| Crystal | Theory | Minimum adsorbate–surface C–Sc distance [angstrom] | Minimum adsorbate–surface O–Sc distance [angstrom] | Longest C-C bond length in the adsorbate [angstrom] | C-O bond length of the adsorbed species [angstrom] |
|---|---|---|---|---|---|
| CH2C(O)CHC(CH2)O/ScSi(010) (Sc/Si-terminated, axis convention c < a < b) | rev-vdW-DF2 | 2.47 | 2.00 | 1.45 | 1.33 |